r2SCAN+U run on titanium(III) oxide (#12) finished: magnetic moment per atom = 0.00 Bohr magnetons per atom
r2SCAN run on Heusler Rh2MnGe (Fm-3m), (221) surface finished: vacuum work function = 4.25 eV
r2SCAN+rVV10 run on Au2 O5 Pb1 (#31) finished: mean atomic volume = 13.3 Å3/atom
r2SCAN run on D024 HfPt3 (#194) finished: E_f = -1.15 eV/atom [experiment: formation enthalpy = -513 kJ/mol (298 K)]
r2SCAN run on B2 Be2 Pt1 (#41) finished: G-modulus = 142 GPa, Young's modulus E = 350 GPa
HSEsol run on F6 H1 Li1 Ti1 (#2) finished: E_f = -3.04 eV/atom
r2SCAN run on HfSn3 (Pmma) finished: mean atomic volume = 24.6 Å3/atom
r2SCAN+rVV10 run on F8 Se1 Ti1 (#2), nonmagnetic calculation finished: calculated direct band gap = 5.21 eV
r2SCAN+U+rVV10 run on Fe2O3 (C2/m) finished: crystal density = 4.89 g/cm3, decomposition energy ΔE_d (compound minus competing phases) = 55 meV atom⁻¹ [experiment: Fe2O3 (α, R-3c): density = 5.24 g/cm³ (mineral)]
r2SCAN+U run on Lu4Cu4Mn3FeSc4O20 (Cm) finished: crystal density = 6.17 g/cm3, decomposition energy ΔE_d (compound minus competing phases) = 26 meV atom⁻¹
r2SCAN+rVV10 run on Os1 Te4 Tm5 (#87) (remark: 4f moments left out; the magnetic order is undecided) finished: magnetic moment per atom = 0.10 Bohr magnetons per atom
r2SCAN+U run on NaFe2CrOF8 (Pnma), (100) surface finished: surface energy σ = 0.79 J m-2